First-principles data

Co2CrGaO6 in R3 by GGA-PBEsol (remark: doubtful: a reported test of magnetic order or of stability may not show what is said of it) => total magnetic moment per atom 0.3 μ_B/atom
CaZn3O4 in Cm by GGA-PBEsol => formation enthalpy -1.8 eV/atom
Ir₈Ge in I4/mmm, No. 139, on the lattice of Ni8Ge by MS1 => average DOS within approximately ±0.2 eV of the Fermi level 0.774 states/eV per atom
CdSiBr₆ in R3̄, No. 148 by WC => GH 15.56 GPa, Hill-averaged Young's modulus 40.13 GPa, c11 48.43 GPa, c12 18.31 GPa, c13 22.49 GPa
Sc₂MnGa in P4/mmm, No. 123 by r²SCAN => bulk modulus 74 GPa
MoPt₅Cu₄ in P4/mmm, No. 123, +2% biaxial strain in the (001) plane by SevenNet-0 (machine-learned potential) => cell volume per atom 14 A^3/atom
FeCo3Ni3 in R3m by MS-B86bl => average DOS within approximately ±0.2 eV of the Fermi level 1.037 states/eV per atom, degree of spin polarisation around EF -71.73 %, maximum spin magnetic moment on a single atom 2.609 μ_B
MoP2 in Cmc21, -0.75% uniaxial strain along [100] by r2SCAN+D3(BJ) => cell volume per atom 14 A^3/atom
MnIr₂Al₃ in P4/mmm, No. 123 by MACE-MPA-0 (machine-learned potential) => formation enthalpy -0.7 eV/atom
KLaO₂ in P6₃/mmc, No. 194 by SevenNet-l3i5 (machine-learned potential) => formation enthalpy -2.7 eV/atom
Mn3CoPtNi in P4mm by SevenNet-l3i5 (machine-learned potential) => softest optical mode frequency at q = 0 (negative if unstable) 94.35 1/cm
W₄CoGaS₈ in F4̄3m, No. 216, on the lattice of Cr4CoGaS8 by GGA-PBEsol => average DOS within approximately ±0.4 eV of the Fermi level 0.525 states/eV per atom